First-principles data

| compound | symmetry | system | functional | result |
|---|---|---|---|---|
| B19 WIr | Pmma | +2.25% shear strain between [001] and [010] | PBEsol | theoretical bandgap 0.00 eV |
| cubic F1 Hf1 N1 | #216 | - | PET-MAD-S 1.6 (machine-learned potential) | formation enthalpy -2.60 eV per atom |
| orthorhombic Mo1 Nb1 | #65 | at 4 GPa | MACE-MPA-0 (machine-learned potential) | cell volume per atom 16.5 A^3/atom |
| orthorhombic Ge1 O6 Pb1 Si1 Sr1 | #47 | - | GW (G₀W₀@PBE) | theoretical bandgap 2.43 eV |